First-principles data

- cubic CrMn<sub>2</sub>Co (Fm-3m): r2SCAN meta-GGA net magnetic moment 2.80 μB/atom
- Pt2NiAgCo8 (P2/m), +1% uniaxial strain along [010]: r2SCAN meta-GGA density of states within about 0.4 eV of the Fermi level 0.735 states/eV per atom, spin polarisation near the Fermi level -64.79 %, largest spin moment on one atom 2.120 μB, energy relative to the unstrained cell 0.272 meV/atom, uniaxial stress, positive in tension 0.691 GPa